Simulation summary

Q: What does PBEsol on HSE06 geometries give for Ti on Al's site next to Zr on Al's site in wurtzite AlN in P63mc (charge +1, spin 1/2, about Cs symmetry, nucleus: Al with 4 N at 1.87 to 1.90 Å, 2.96 Å from the atom with the most spin, mean of 2 alike)?
A: The e²qQ/h of ²⁷Al is 3.92 MHz and the spin density integrated over the atom's Voronoi cell is 0.003 electrons.

Task: estimate the hybrid DFT (HSE06) result for Cl_O–C_Al in α-Al2O3 in R-3c (charge +1, spin 1/2, about C1 symmetry, nucleus: Al with 6 O at 1.83 to 1.97 Å, 2.71 Å from the atom with the most spin).
Answer: e²qQ/h of ²⁷Al 2.14 MHz, η 0.64, spin density integrated over the atom's Voronoi cell 0.010 electrons, integrated s spin density inside the atomic PAW sphere 0.004 electrons, p-projected spin magnetization within the atom's PAW sphere 0.005 electrons and d-orbital spin population in the atom's PAW sphere 0.002 electrons